Relaxed structures from a DFT study of a Si dangling bond (backed by three Si, a model of the Pb1 centre) near the interface of SiO2 on Si(001)

They can include metastable forms and reference structures, such as a clean host or a free molecule. Learned potentials proposed many of the starting structures, and made any amorphous part.

A reaction's end (H6O86Si166, charge -1, net moment 1 μB), relaxed in r2SCAN:
258
Lattice="12.1738 0 0 0 12.1738 0 -0.3008 0.1299 29.8115" pbc="T T T"
O 5.973 5.991 0.051
O 3.816 1.404 0.21
Si 9.224 11.225 0.167
Si 2.461 8.958 0.402
Si 6.907 10.608 0.37
Si 2.273 0.926 0.547
Si 7.522 6.32 0.517
O 10.245 9.992 0.469
Si 11.727 7.677 0.623
Si 5.302 1.902 0.72
Si 11.916 3.899 0.737
Si 4.471 5.526 0.651
Si 9.585 3.209 0.885
O 9.909 0.207 1.085
H 7.501 7.698 1.242
Si 2.329 10.988 1.686
Si 3.541 7.356 1.811
Si 6.14 0.045 1.909
Si 10.862 9.428 1.9
Si 1.124 2.431 1.96
Si 12.113 5.871 1.976
Si 4.822 3.726 2.085
Si 8.432 4.863 2.071
Si 7.12 9.087 2.106
Si 9.671 1.347 2.236
Si 0.489 10.43 3.131
Si 4.186 11.581 3.146
Si 5.329 8.052 3.246
Si 2.917 3.147 3.329
Si 1.775 6.658 3.252
Si 7.785 0.708 3.442
Si 6.627 4.289 3.439
Si 10.258 5.573 3.383
Si 9.062 9.143 3.397
Si 11.582 1.796 3.461
Si 1.113 8.57 4.529
Si 3.549 1.228 4.574
Si 6.006 6.214 4.641
Si 10.879 3.695 4.698
Si 2.368 4.936 4.724
Si 4.736 9.831 4.65
Si 8.444 11.01 4.709
Si -0.047 12.115 4.723
Si 7.21 2.493 4.813
Si 9.649 7.351 4.772
Si 1.778 0.62 6.023
Si 5.332 1.847 6.037
Si 4.207 5.554 6.037
Si 11.525 7.983 6.023
Si 2.911 9.175 5.985
Si 6.59 10.385 6.027
Si 9.068 3.097 6.094
Si 0.524 4.326 6.055
Si 7.803 6.749 6.078
Si 10.272 11.587 6.075
Si 5.984 0.035 7.396
Si 9.675 1.257 7.42
Si 1.143 2.469 7.372
Si 4.777 3.698 7.383
Si 8.431 4.92 7.433
Si -0.07 6.154 7.401
Si 3.563 7.372 7.38
Si 7.203 8.578 7.422
Si 10.881 9.768 7.428
Si 2.35 10.982 7.392
Si 7.824 0.653 8.747
Si 2.957 3.095 8.743
Si 11.499 1.88 8.761
Si 6.598 4.285 8.768
Si 10.275 5.54 8.762
Si 1.754 6.741 8.757
Si 5.385 7.951 8.773
Si 9.043 9.158 8.783
Si 0.528 10.408 8.771
Si 4.167 11.586 8.759
Si -0.076 0.068 10.13
Si 3.56 1.261 10.103
Si 7.231 2.472 10.127
Si 10.9 3.712 10.123
Si 2.371 4.913 10.123
Si 5.985 6.107 10.144
Si 9.639 7.32 10.148
Si 1.124 8.563 10.106
Si 4.783 9.777 10.128
Si 8.436 11.011 10.113
Si 1.747 0.673 11.495
Si 5.391 1.855 11.46
Si 9.063 3.115 11.477
Si 0.57 4.291 11.489
Si 4.169 5.506 11.533
Si 7.814 6.689 11.519
Si 11.481 7.939 11.47
Si 2.95 9.147 11.459
Si 6.61 10.405 11.473
Si 10.26 11.637 11.469
Si 5.996 0.058 12.84
Si 9.68 1.308 12.834
Si -0.031 6.117 12.825
Si 7.187 8.558 12.801
Si 10.832 9.777 12.783
Si 2.333 10.972 12.783
Si 1.188 2.494 12.904
Si 4.807 3.648 12.859
Si 8.447 4.876 12.932
Si 3.534 7.356 12.869
Si 8.99 9.204 14.137
Si 0.5 10.332 14.107
Si 4.143 11.559 14.147
Si 7.83 0.752 14.175
Si 11.499 1.907 14.224
Si 10.359 5.522 14.201
Si 5.376 7.985 14.184
Si 3.053 3.017 14.299
Si 6.578 4.232 14.291
Si 1.738 6.705 14.269
Si -0.1 12.16 15.437
Si 5.981 6.168 15.509
Si 9.72 7.409 15.457
Si 8.372 11.072 15.455
Si 3.593 1.109 15.645
Si 10.931 3.719 15.644
Si 2.508 4.896 15.616
Si 1.051 8.554 15.579
Si 4.775 9.789 15.571
Si 7.154 2.397 15.76
Si 7.947 6.587 16.673
Si 10.281 11.443 16.742
Si 1.777 0.109 16.821
Si 2.83 9.363 16.839
Si 6.444 10.93 16.797
Si 8.9 3.554 16.889
Si 0.688 4.326 16.939
Si 11.25 8.47 16.908
Si 5.545 1.051 17.012
Si 4.308 5.578 17.034
O 8.303 5.063 17.165
O 10.735 9.965 17.291
O 2.325 10.831 17.353
O 0.407 5.786 17.611
H 4.8 4.361 17.75
H 10.034 0.156 17.911
O 7.842 7.614 17.941
O 1.263 0.774 18.219
O 1.046 3.365 18.219
O 3.065 8.434 18.188
O 6.891 10.158 18.196
O 9.264 3.087 18.423
O 11.345 7.845 18.419
Si 4.138 7.305 18.67
Si 7.025 8.674 18.834
Si 11.72 6.345 18.853
O 10.388 5.46 19.012
O 5.531 8.08 18.994
Si 1.588 2.101 19.062
Si 4.614 1.35 19.208
O 3.2 2.192 19.263
Si 9.678 4.134 19.595
O 4.339 12.022 19.812
O 5.629 2.136 20.204
O 0.436 6.327 20.184
O 3.703 6.72 20.15
O 7.83 8.809 20.228
O 8.383 4.617 20.405
O 0.79 1.98 20.468
O 10.75 3.403 20.524
H 2.14 11.008 20.587
O 6.052 5.707 20.787
O 8.01 1.466 21.093
H 2.405 7.961 21.117
O 8.725 11.137 21.146
Si 3.47 11.391 21.052
O 10.597 0.86 21.166
Si 11.54 2.189 21.203
Si 4.698 6.354 21.397
Si 6.56 2.029 21.521
Si 7.265 4.92 21.503
Si 8.124 9.691 21.55
Si 9.114 0.433 21.671
Si 0.545 6.923 21.676
O 4.213 10.096 21.68
O 1.724 8.02 21.796
O 6.736 3.52 22.13
O 11.321 7.624 22.069
O 3.353 0.351 22.207
O 5.075 7.697 22.203
O 4.001 5.246 22.342
O 6.725 9.825 22.339
O 9.197 9.015 22.532
O 5.869 1.075 22.645
O 0.785 5.647 22.643
Si 5.237 9.257 22.595
O 11.791 2.637 22.738
O 7.8 5.854 22.715
Si 4.341 1.135 23.211
O 3.902 2.684 23.172
O 9.981 4.556 23.177
Si 10.392 8.215 23.236
O 9.019 0.519 23.288
Si 3.877 4.229 23.596
Si 8.956 5.63 23.825
Si 10.999 3.498 23.857
O 9.738 7.011 24.115
Si 1.073 5.293 24.185
O 11.29 9.13 24.231
O 4.971 9.423 24.192
O 2.456 4.49 24.31
O 11.302 0.235 24.458
Si 9.846 0.92 24.611
O 4.251 0.45 24.681
O -0.1 4.317 24.747
O 5.046 4.501 24.69
O 10.087 2.513 24.753
O 1.135 6.663 25.022
O 1.702 11.991 24.958
O 4.807 7.042 25.127
O 8.344 5.042 25.189
Si 5.434 8.499 25.448
O 7.062 8.489 25.585
Si 0.226 12.154 25.605
Si 11.183 9.37 25.841
Si 3.092 12.271 25.759
O 9.093 0.418 25.924
Si 4.957 5.616 25.866
O 9.592 9.406 26.103
O -0.241 10.746 26.296
Si 1.129 7.374 26.472
O 2.273 8.517 26.479
O 0.319 1.313 26.562
O 11.875 8.131 26.642
Si 8.07 9.248 26.616
O 2.914 1.389 26.728
Si 7.763 5.043 26.688
O 6.309 5.749 26.734
O 3.319 10.996 26.715
O 3.7 5.249 26.791
O 7.464 10.734 26.808
O 4.823 8.96 26.876
O 7.451 3.548 27.186
Si 8.27 12.083 27.207
Si 3.33 9.473 27.251
Si 1.562 1.922 27.458
O 1.753 3.546 27.595
O 8.819 5.849 27.624
O 1.395 6.203 27.579
O 7.234 1.038 27.697
Si 2.479 4.998 27.814
O 8.165 8.41 27.996
Si 7.271 2.493 28.394
O 9.274 11.754 28.421
Si 8.79 7.087 28.699
O 2.997 9.376 28.827
O 1.275 1.214 28.885
H -0.161 4.265 29.137
O 5.894 2.604 29.25
O 8.562 2.75 29.329
O 3.134 5.137 29.29
O 10.286 7.376 29.288
O 0.665 8.46 29.805

A reaction's end (H6O86Si166, charge -1, net moment 1 μB), relaxed in HSE06:
258
Lattice="12.1738 0 0 0 12.1738 0 -0.3008 0.1299 29.8115" pbc="T T T"
O 0.968 8.331 0.023
O 5.983 6.083 0.125
Si 9.37 11.264 0.14
O 3.82 1.382 0.241
Si 2.46 8.955 0.425
O 10.432 10.115 0.513
Si 2.27 0.926 0.574
Si 5.297 1.918 0.723
Si 4.494 5.564 0.653
Si 7.466 6.626 0.703
Si 11.728 7.687 0.656
Si 7.129 10.576 0.661
Si 11.91 3.911 0.77
Si 9.563 3.298 0.927
O 9.875 0.335 1.017
Si 2.328 10.984 1.706
Si 3.523 7.347 1.84
Si 6.119 0.083 1.955
Si 1.123 2.438 1.978
Si 12.105 5.877 2.004
Si 7.209 8.598 1.957
Si 10.916 9.439 1.95
Si 4.827 3.743 2.08
Si 8.419 4.978 2.067
Si 9.663 1.406 2.24
Si 0.522 10.419 3.187
Si 4.177 11.562 3.167
Si 2.928 3.147 3.331
Si 1.769 6.647 3.273
Si 5.328 8.015 3.256
Si 6.644 4.291 3.428
Si 10.255 5.563 3.409
Si 9.045 9.098 3.352
Si 7.811 0.693 3.457
Si 11.586 1.786 3.467
Si 3.55 1.226 4.576
Si 1.131 8.552 4.559
Si 4.756 9.807 4.649
Si 10.883 3.683 4.707
Si 2.37 4.924 4.736
Si 5.995 6.187 4.657
Si 8.445 10.965 4.688
Si -0.045 12.112 4.74
Si 7.208 2.489 4.806
Si 9.656 7.35 4.78
Si 1.784 0.616 6.029
Si 5.335 1.837 6.034
Si 11.528 7.977 6.034
Si 2.934 9.158 5.989
Si 6.597 10.37 6.027
Si 9.069 3.079 6.09
Si 0.527 4.31 6.059
Si 4.205 5.535 6.052
Si 7.802 6.739 6.073
Si 10.264 11.56 6.062
Si 9.671 1.234 7.405
Si 1.147 2.459 7.376
Si 4.779 3.681 7.385
Si 8.433 4.908 7.422
Si -0.07 6.141 7.398
Si 3.571 7.358 7.386
Si 7.207 8.563 7.418
Si 10.882 9.759 7.431
Si 2.361 10.971 7.385
Si 5.99 12.199 7.386
Si 7.825 0.642 8.74
Si 11.496 1.863 8.748
Si 2.96 3.081 8.744
Si 6.602 4.275 8.76
Si 10.274 5.525 8.753
Si 1.754 6.73 8.752
Si 5.391 7.94 8.773
Si 9.043 9.147 8.779
Si 0.534 10.4 8.763
Si 4.174 11.578 8.75
Si -0.073 0.059 10.119
Si 3.564 1.25 10.096
Si 7.234 2.463 10.117
Si 10.899 3.698 10.109
Si 2.373 4.903 10.114
Si 5.988 6.094 10.136
Si 9.638 7.306 10.138
Si 1.124 8.552 10.095
Si 4.786 9.769 10.119
Si 8.438 11.001 10.104
Si 5.393 1.849 11.446
Si 2.95 9.14 11.441
Si 1.747 0.666 11.481
Si 9.063 3.106 11.463
Si 0.569 4.278 11.47
Si 4.17 5.496 11.519
Si 7.816 6.676 11.507
Si 11.48 7.927 11.454
Si 6.611 10.4 11.459
Si 10.261 11.63 11.454
Si 9.682 1.301 12.817
Si 4.805 3.64 12.844
Si -0.033 6.104 12.803
Si 3.533 7.347 12.847
Si 7.187 8.55 12.777
Si 10.834 9.769 12.762
Si 2.332 10.964 12.762
Si 6 12.228 12.823
Si 1.188 2.487 12.89
Si 8.446 4.864 12.916
Si 8.989 9.201 14.108
Si 0.501 10.324 14.084
Si 4.142 11.557 14.12
Si 7.831 0.751 14.159
Si 11.498 1.901 14.209
Si 10.358 5.511 14.181
Si 1.737 6.696 14.243
Si 5.375 7.98 14.155
Si 3.051 3.012 14.285
Si 6.576 4.224 14.274
Si 9.721 7.406 15.421
Si 8.373 11.067 15.427
Si -0.099 12.15 15.412
Si 5.979 6.165 15.478
Si 1.056 8.546 15.549
Si 4.774 9.787 15.533
Si 3.59 1.099 15.619
Si 10.925 3.712 15.629
Si 2.504 4.895 15.596
Si 7.148 2.392 15.745
Si 7.945 6.595 16.636
Si 10.284 11.43 16.712
Si 1.778 0.094 16.796
Si 2.838 9.356 16.806
Si 6.44 10.928 16.757
Si 8.887 3.562 16.875
Si 0.685 4.315 16.919
Si 11.254 8.461 16.869
Si 5.536 1.038 16.989
Si 4.31 5.573 17.002
O 8.297 5.072 17.125
O 10.741 9.953 17.251
O 2.328 10.818 17.32
O 0.401 5.759 17.614
H 4.8 4.358 17.718
H 10.04 0.134 17.888
O 7.847 7.628 17.898
O 3.086 8.424 18.148
O 1.268 0.754 18.197
O 1.055 3.337 18.177
O 6.878 10.158 18.156
O 9.223 3.113 18.419
O 11.346 7.835 18.377
Si 4.154 7.299 18.638
Si 11.704 6.343 18.834
Si 7.03 8.68 18.796
Si 1.587 2.083 19.035
O 10.366 5.472 18.998
O 5.546 8.068 18.963
Si 4.605 1.328 19.197
O 3.196 2.174 19.244
Si 9.663 4.149 19.588
O 4.319 12.014 19.821
O 3.725 6.719 20.122
O 5.626 2.108 20.189
O 0.401 6.337 20.176
O 7.837 8.83 20.188
O 0.779 1.975 20.438
O 8.403 4.635 20.447
O 10.751 3.405 20.485
H 2.127 11.004 20.616
O 6.079 5.732 20.805
O 10.587 0.87 21.145
O 7.996 1.459 21.101
H 2.402 7.95 21.064
O 8.72 11.144 21.142
Si 3.46 11.392 21.07
Si 11.533 2.195 21.173
Si 4.705 6.36 21.38
Si 6.543 2.02 21.512
Si 7.268 4.919 21.53
Si 8.118 9.694 21.521
Si 9.112 0.437 21.664
Si 0.534 6.958 21.652
O 1.714 8.052 21.728
O 4.206 10.107 21.707
O 6.715 3.512 22.107
O 11.325 7.669 22.06
O 3.344 0.354 22.221
O 5.046 7.699 22.204
O 4.005 5.237 22.302
O 6.72 9.807 22.308
O 9.186 9.02 22.505
O 5.853 1.081 22.647
O 0.784 5.699 22.635
Si 5.235 9.254 22.596
O 11.774 2.654 22.706
O 7.77 5.813 22.782
Si 4.33 1.142 23.22
O 3.894 2.689 23.178
O 9.968 4.569 23.21
Si 10.381 8.236 23.222
O 9.041 0.527 23.28
Si 3.877 4.24 23.569
Si 11.007 3.509 23.843
Si 8.953 5.64 23.87
O 9.731 7.032 24.093
Si 1.08 5.317 24.165
O 11.261 9.152 24.231
O 4.998 9.42 24.197
O 2.459 4.516 24.271
O 11.307 0.244 24.483
Si 9.856 0.935 24.604
O 4.238 0.464 24.695
O 10.11 2.521 24.748
O -0.081 4.325 24.716
O 5.042 4.529 24.659
O 1.145 6.67 25.026
O 1.697 11.997 24.981
O 4.802 7.058 25.156
O 8.404 5.11 25.284
Si 5.434 8.511 25.468
O 7.057 8.506 25.631
Si 0.224 12.155 25.629
Si 11.174 9.371 25.842
Si 3.086 12.281 25.776
O 9.075 0.451 25.908
Si 4.945 5.614 25.857
O 9.588 9.414 26.121
O -0.246 10.743 26.302
Si 1.127 7.372 26.477
O 2.262 8.522 26.51
O 0.323 1.305 26.596
O 11.872 8.129 26.628
Si 8.072 9.27 26.645
O 2.911 1.393 26.749
O 6.282 5.733 26.737
O 3.306 11.006 26.735
Si 7.754 5.076 26.757
O 3.682 5.223 26.76
O 7.471 10.762 26.827
O 4.81 8.986 26.886
O 7.461 3.56 27.207
Si 8.293 12.103 27.202
Si 3.316 9.483 27.27
Si 1.564 1.924 27.486
O 1.758 3.545 27.633
O 1.398 6.199 27.577
O 7.291 1.049 27.766
Si 2.489 5.001 27.818
O 8.722 5.891 27.769
O 8.163 8.476 28.044
Si 7.29 2.523 28.427
O 9.328 11.73 28.381
Si 8.735 7.158 28.815
O 1.283 1.214 28.91
O 3.006 9.389 28.853
H -0.168 4.271 29.17
H 6.047 10.497 29.225
O 5.895 2.592 29.257
O 3.178 5.176 29.271
O 10.263 7.433 29.341
O 8.556 2.823 29.372

A reaction's end (H6O86Si166, charge -1, net moment 1 μB), relaxed in HSE06:
258
Lattice="12.1738 0 0 0 12.1738 0 -0.3008 0.1299 29.8115" pbc="T T T"
O 0.962 8.336 0.025
O 5.983 6.103 0.125
Si 9.235 11.216 0.173
O 3.851 1.355 0.281
Si 2.452 8.966 0.418
Si 6.953 10.467 0.388
O 10.363 10.105 0.528
Si 2.273 0.921 0.59
Si 5.216 2.167 0.57
Si 4.485 5.627 0.648
Si 7.464 6.661 0.714
Si 11.719 7.697 0.655
Si 11.877 3.904 0.765
Si 9.518 3.286 0.939
O 9.784 0.316 1.011
H 6.144 1.11 1.241
Si 2.329 10.979 1.711
Si 3.516 7.383 1.85
Si 7.2 8.668 1.923
Si 10.885 9.44 1.946
Si 1.108 2.438 1.971
Si 12.096 5.876 1.996
Si 4.8 3.827 2.103
Si 8.419 4.997 2.066
Si 6.286 11.823 2.125
Si 9.638 1.379 2.235
Si 5.354 8.019 3.245
Si 0.511 10.409 3.18
Si 4.175 11.532 3.184
Si 2.914 3.139 3.329
Si 1.765 6.641 3.267
Si 6.66 4.288 3.43
Si 10.257 5.557 3.416
Si 9.028 9.073 3.353
Si 7.841 0.664 3.526
Si 11.572 1.764 3.455
Si 3.564 1.221 4.572
Si 1.125 8.544 4.559
Si 10.88 3.666 4.697
Si 2.368 4.92 4.734
Si 5.994 6.185 4.654
Si 4.756 9.779 4.666
Si 8.466 10.924 4.722
Si -0.042 12.1 4.738
Si 7.204 2.482 4.814
Si 9.661 7.342 4.786
Si 1.789 0.607 6.021
Si 5.335 1.831 6.043
Si 11.531 7.965 6.041
Si 2.925 9.142 5.999
Si 6.6 10.357 6.04
Si 9.071 3.072 6.092
Si 0.524 4.297 6.055
Si 4.206 5.527 6.05
Si 7.805 6.727 6.075
Si 10.282 11.54 6.083
Si 9.673 1.224 7.408
Si 1.15 2.448 7.372
Si 4.776 3.675 7.391
Si 8.434 4.898 7.428
Si -0.067 6.127 7.4
Si 3.568 7.343 7.394
Si 7.207 8.548 7.428
Si 10.896 9.742 7.447
Si 2.361 10.963 7.386
Si 5.991 12.188 7.393
Si 7.828 0.633 8.742
Si 11.499 1.855 8.747
Si 2.958 3.073 8.746
Si 6.603 4.265 8.764
Si 10.276 5.517 8.756
Si 1.755 6.716 8.757
Si 5.391 7.927 8.779
Si 9.047 9.136 8.784
Si 0.543 10.39 8.773
Si 4.173 11.57 8.753
Si -0.071 0.052 10.122
Si 3.563 1.242 10.099
Si 7.235 2.453 10.119
Si 10.901 3.688 10.11
Si 2.374 4.891 10.121
Si 5.989 6.083 10.14
Si 9.642 7.297 10.142
Si 1.13 8.541 10.101
Si 4.787 9.76 10.12
Si 8.439 10.992 10.105
Si 5.393 1.841 11.449
Si 2.953 9.13 11.448
Si 1.747 0.659 11.486
Si 9.065 3.098 11.465
Si 0.568 4.269 11.477
Si 4.171 5.486 11.525
Si 7.817 6.669 11.51
Si 11.483 7.922 11.459
Si 6.612 10.393 11.461
Si 10.262 11.623 11.456
Si 9.682 1.294 12.819
Si 4.806 3.631 12.849
Si -0.031 6.098 12.807
Si 7.189 8.543 12.781
Si 10.835 9.763 12.765
Si 2.333 10.957 12.764
Si 6 12.22 12.826
Si 1.188 2.479 12.894
Si 8.448 4.856 12.919
Si 3.537 7.339 12.854
Si 8.99 9.196 14.11
Si 0.502 10.32 14.086
Si 4.142 11.552 14.122
Si 7.832 0.746 14.159
Si 11.498 1.895 14.211
Si 10.359 5.506 14.182
Si 1.739 6.69 14.246
Si 5.378 7.975 14.161
Si 3.052 3.007 14.288
Si 6.578 4.218 14.277
Si 9.721 7.4 15.423
Si 8.373 11.063 15.428
Si -0.098 12.145 15.417
Si 5.983 6.16 15.483
Si 4.776 9.783 15.536
Si 3.591 1.095 15.623
Si 10.927 3.707 15.63
Si 2.506 4.889 15.6
Si 1.056 8.541 15.552
Si 7.15 2.387 15.746
Si 7.948 6.589 16.643
Si 10.284 11.425 16.715
Si 1.779 0.093 16.801
Si 2.838 9.352 16.807
Si 6.441 10.926 16.759
Si 8.891 3.555 16.875
Si 0.687 4.31 16.924
Si 11.254 8.454 16.871
Si 5.537 1.038 16.993
Si 4.313 5.569 17.005
O 8.3 5.066 17.127
O 10.74 9.946 17.25
O 2.329 10.815 17.32
O 0.402 5.757 17.613
H 4.803 4.353 17.719
H 10.038 0.129 17.889
O 7.85 7.623 17.904
O 3.087 8.42 18.147
O 1.272 0.751 18.203
O 1.055 3.333 18.183
O 6.882 10.155 18.155
O 9.23 3.103 18.416
O 11.344 7.83 18.379
Si 4.157 7.297 18.637
Si 11.707 6.338 18.837
Si 7.034 8.679 18.8
Si 1.588 2.08 19.043
O 10.371 5.462 19
O 5.548 8.069 18.961
Si 4.609 1.332 19.203
O 3.197 2.175 19.251
Si 9.665 4.14 19.587
O 4.327 12.016 19.821
O 3.725 6.717 20.118
O 5.633 2.114 20.192
O 0.406 6.335 20.176
O 7.84 8.837 20.189
O 0.777 1.97 20.444
O 8.396 4.627 20.432
O 10.748 3.395 20.488
H 2.136 11.002 20.61
O 6.077 5.735 20.794
H 2.431 7.925 21.049
O 8.003 1.482 21.123
O 8.698 11.164 21.143
Si 3.466 11.391 21.068
O 10.586 0.868 21.17
Si 11.533 2.191 21.185
Si 4.705 6.358 21.378
Si 6.545 2.035 21.522
Si 7.269 4.928 21.519
Si 8.12 9.704 21.523
Si 0.548 6.969 21.647
Si 9.106 0.445 21.687
O 1.746 8.043 21.713
O 4.217 10.109 21.701
O 11.353 7.713 22.042
O 6.71 3.53 22.113
O 3.347 0.354 22.218
O 5.045 7.697 22.2
O 4.004 5.236 22.3
O 6.726 9.796 22.318
O 9.208 9.049 22.495
O 0.773 5.713 22.639
Si 5.236 9.251 22.597
O 5.851 1.095 22.653
O 11.778 2.662 22.712
O 7.786 5.84 22.752
Si 4.326 1.147 23.22
O 3.88 2.692 23.174
O 9.973 4.58 23.194
Si 10.407 8.268 23.208
O 9.031 0.521 23.303
Si 3.869 4.242 23.568
Si 11.001 3.518 23.843
Si 8.969 5.67 23.842
O 9.761 7.052 24.062
Si 1.071 5.327 24.167
O 11.28 9.176 24.229
O 4.99 9.417 24.195
O 2.451 4.525 24.268
O 11.296 0.265 24.505
Si 9.84 0.947 24.629
O 4.234 0.47 24.693
O 10.092 2.538 24.742
O -0.089 4.335 24.719
O 5.034 4.523 24.66
O 1.141 6.677 25.03
O 1.69 12.016 24.989
O 4.815 7.052 25.154
O 8.409 5.167 25.257
Si 5.435 8.51 25.467
O 7.057 8.503 25.624
Si 0.219 12.17 25.643
Si 3.084 0.116 25.778
Si 11.173 9.388 25.842
O 9.071 0.481 25.945
Si 4.948 5.61 25.857
O 9.584 9.428 26.1
O -0.248 10.756 26.314
Si 1.124 7.388 26.476
O 2.26 8.536 26.5
O 0.324 1.319 26.615
O 11.868 8.143 26.627
Si 8.069 9.283 26.633
O 2.917 1.409 26.747
Si 7.775 5.097 26.732
O 6.283 5.708 26.743
O 3.304 11.016 26.735
O 3.68 5.232 26.762
O 7.456 10.773 26.788
O 4.805 8.985 26.88
O 7.54 3.557 27.135
Si 8.261 12.109 27.22
Si 3.317 9.492 27.267
Si 1.573 1.936 27.489
O 1.764 3.557 27.646
O 1.398 6.215 27.579
O 7.243 1.067 27.75
Si 2.489 5.02 27.819
O 8.724 5.902 27.765
O 8.174 8.484 28.026
Si 7.26 2.556 28.361
O 9.26 11.722 28.416
Si 8.732 7.171 28.812
O 2.987 9.389 28.844
O 1.32 1.221 28.916
O 5.793 2.725 29.076
H -0.199 4.254 29.163
O 3.181 5.191 29.274
O 10.264 7.433 29.337
O 8.443 2.84 29.407
